{"formula": "cubic PdSeS", "sg": "P2_13", "xc": "DFT (PBEsol)", "remark": "doubtful: it includes the strain energy of another functional's geometry", "energy of mixing from PdSe2 and PdS2 in the Pa-3 structure [meV/atom]": 17.41}
{"formula": "hcp Ni", "sg": "P63/mmc", "case": "(10-10) surface, 17.2 Å film", "measured": "Ni (A1 (fcc), Fm-3m): work function 5.01 eV (photoelectric emission)", "xc": "DFT (PBE)", "work function [eV]": 4.9}
{"formula": "WMoN2", "sg": "Pmm2", "xc": "PET-OMat-S (machine-learned potential)", "formation energy [eV per atom]": -0.3}
{"formula": "VSnSe4", "sg": "P2/m", "case": "sheet, 2 layers", "xc": "DFT-LDA", "density of states within about 0.2 eV of the Fermi level [states/eV per atom]": 0.494, "spin polarisation near the Fermi level [%]": 45.96, "largest spin moment on one atom [μB]": 1.084}
{"formula": "monoclinic W2Mo2S2Te5Se", "sg": "Pm", "xc": "PET-OMAD-S+D3(BJ) (machine-learned potential)", "formation energy [eV per atom]": -0.4}
{"formula": "(11-20) trigonal SnSi3C2Ge2 surface", "sg": "P3m1", "case": "7.3 Å film", "xc": "DFT (PBE)", "ionization potential [eV]": 4.3}
{"formula": "(111) cubic SrF2 surface", "sg": "Fm-3m", "case": "16.9 Å film", "xc": "DFT (PBEsol)", "electron affinity [eV]": 1.4}
{"formula": "(001) monoclinic AuAg3 surface", "sg": "C2/m", "case": "14.7 Å film", "xc": "MACE-MPA-0 (machine-learned potential)", "surface energy [J/m²]": 0.8}